silicon-rich amorphous SiN:H containing 13 at.% hydrogen (modeled as Si₅₂N₅₆H₁₆), reaction Si-H + HCl → Si-Cl + H2 of one molecule with one Si-H bond, for one typical 1.48 Å Si–H bond, with the attacked Si bonded to 1 H, 2 N and 1 Si, and the leaving H to 1 Si / r2SCAN+rVV10 (remark: the glass is a bond-switching model) / ZPE correction to the energy of the unreacted molecule next to the bond (relative to the free gas and bare glass): 0.06 eV / ZPE correction to the reaction energy (relative to the free gas and the empty glass, by-product removed to the gas phase): -0.10 eV
otherwise clean GaAs(111)A-2×2, reaction C(CH3)3* → H* + CH2C(CH3)2(g) (β-hydride elimination; the group's β H atom goes to a surface As atom that is bonded to its site) at two bonded surface atoms (Ga-C(CH3)3 and bare As), cell cross-section 1.66 nm² parallel to the surface / transition-state theory on r2SCAN+rVV10 (remark: not checked against measurements) / log10(k/s⁻¹) at 400 °C: -0.3 / log10(k/s⁻¹) at 550 °C: 2.1 / log10(k/s⁻¹) at 700 °C: 3.9